DFT results

revTPSS gives Ti2PtAl3 in P63/mmc a near-Fermi-level density of states (DOS, window half-width ≈ 0.4 eV) of 0.844 states/eV per atom, a spin polarisation in the vicinity of the Fermi level of -9.61 % and a maximum site-projected spin moment of 0.484 Bohr magnetons. r²SCAN+D3(BJ)-ATM+SOC predicts that Nb-site Sr (Sr_Nb) in Nb2AlC MAX phase in No. 194 (1 in 16) has a near-Fermi-level density of states (DOS, window half-width ≈ 0.4 eV) of 0.352 states/eV per atom. DFT-r2SCAN predicts that N-site S (S_N) (next to 5 Hf and 1 Zr) in Hf5ZrC3N3 in No. 38 (8.33% S) has a near-Fermi-level density of states (DOS, window half-width ≈ 0.4 eV) of 0.211 states/eV per atom. DFT-r2SCAN predicts that Cd substituting for Pd (site 4 of 4) in ZrMn2Pd9 in P4/mmm (1 in 18) has a near-Fermi-level density of states (DOS, window half-width ≈ 0.4 eV) of 0.545 states/eV per atom, a spin polarisation in the vicinity of the Fermi level of 4.77 %, a total magnetic moment per cell of 17.77 Bohr magnetons and a maximum site-projected spin moment of 4.124 Bohr magnetons. DFT-HSE06 predicts that Cu-site Cd (Cd_Cu) in CaCuO2 in No. 123 (25% Cd) has a near-Fermi-level density of states (DOS, window half-width ≈ 0.4 eV) of 0.120 states/eV per atom. TASK predicts that the neutral Cu vacancy (V_Cu) in Ir2CuAl4 in No. 166 (49-atom cell) has a near-Fermi-level density of states (DOS, window half-width ≈ 0.4 eV) of 0.241 states/eV per atom. optB88-vdW predicts that Zr-site Nb (Nb_Zr) in Zr2TiIr2In3 in No. 38 (1 in 6) has a near-Fermi-level density of states (DOS, window half-width ≈ 0.4 eV) of 0.528 states/eV per atom. DFT-r2SCAN gives Pt5NiP in No. 123 (remark: not the ground state; doubtful) a near-Fermi-level density of states (DOS, window half-width ≈ 0.4 eV) of 1.076 states/eV per atom. SOGGA predicts that Ga substituting for Ge in La2Co2GeSi in P4mm (1 in 4) (remark: doubtful: the average over energy may be far from the value at the Fermi level itself, and can even change the other way) has a near-Fermi-level density of states (DOS, window half-width ≈ 0.4 eV) of 0.733 states/eV per atom and a spin polarisation in the vicinity of the Fermi level of 10.51 %. DFT-r2SCAN gives the neutral La vacancy (V_La) (next to 3 S and 3 Te) in La8AsTe4S3 in No. 166 (32-atom cell) a near-Fermi-level density of states (DOS, window half-width ≈ 0.4 eV) of 0.455 states/eV per atom. vdW-DF-cx gives D019 WCo3 a near-Fermi-level density of states (DOS, window half-width ≈ 0.4 eV) of 0.892 states/eV per atom, a spin polarisation in the vicinity of the Fermi level of -4.03 % and a maximum site-projected spin moment of 0.288 Bohr magnetons. DFT-PBEsol predicts that Ba4Zn2AgAl in No. 25 has a near-Fermi-level density of states (DOS, window half-width ≈ 0.4 eV) of 0.878 states/eV per atom. r²SCAN+SOC gives the neutral P vacancy (V_P) (3-fold site) in TaRhP in No. 157 (27-atom cell) a near-Fermi-level density of states (DOS, window half-width ≈ 0.4 eV) of 0.618 states/eV per atom. DFT-PBEsol predicts that a neutral C interstitial (C_i) in Sc8C3O in No. 166 (48-atom cell) has a near-Fermi-level density of states (DOS, window half-width ≈ 0.4 eV) of 0.668 states/eV per atom. DFT-PBEsol gives Ge-site Al (Al_Ge) in SrAgCuGe2 in No. 119 (10% Al) a near-Fermi-level density of states (DOS, window half-width ≈ 0.4 eV) of 0.341 states/eV per atom. DFT-r2SCAN predicts that TaMo3Se6Te2 in Cm has a near-Fermi-level density of states (DOS, window half-width ≈ 0.4 eV) of 0.362 states/eV per atom.